Simulation summary

Q: What does r2SCAN give for an O atom (bonded to 3 Ga; 2.73 Å from the defect) (the lower in coupling of 2 such) at an O vacancy with one H 2.9 Å away (charge -1; as H on metal; the missing O was bonded to 3 Ga; the metals nearest to the vacant site are Ga at 1.5 Å, Ga at 1.6 Å, Ga at 2.1 Å, Ga at 3.1 Å and Ga at 3.5 Å) in amorphous Ga-Zn oxide (Ga:Zn = 5:1) (remark: such values missed their lab check; a learned potential made the glass; metals trap two of the electrons)?
A: The quadrupole coupling C_Q of ¹⁷O is 5.28 MHz and the field-gradient asymmetry η is 0.75.